DFT results

Within r²SCAN+rVV10, PbSn4Te5 (I4/mmm) is found to have a calculated band gap of 0.22 eV. triclinic Ba2In4Ga2S11 (P1, no. 1) was studied in hybrid DFT (HSE06), where its calculated band gap equals 2.88 eV.